## W3Pb [P2_1/m]
r2SCAN results
density: 16.12 g/cm³
energy above competing phases: 48 meV/atom
cohesive energy: 6.63 eV/atom
states at Fermi level: 0.41 per eV per atom

## HfMoFe5Al3 [C2/m]
r2SCAN results
volume: 13.4 Å³ per atom

## BaHgSnTe4 [Ama2], nonmagnetic calculation
r2SCAN+rVV10 results
volume: 37.6 Å³ per atom

## ZnSn3Sb2 [Pmma]
r2SCAN+rVV10 results
volume: 32.4 Å³ per atom

## PdScTe3 [Cmcm]
r2SCAN+rVV10 results
volume: 28.7 Å³ per atom

## Cu4Sc4O9 [P2_1/m]
r2SCAN+U results
energy of formation: -2.56 eV per atom

## ScAs3S6 [P3]
r2SCAN+rVV10 results
volume: 25.1 Å³ per atom

## Be2InSi2N5 [Pc]
r2SCAN results
calculated band gap: 1.34 eV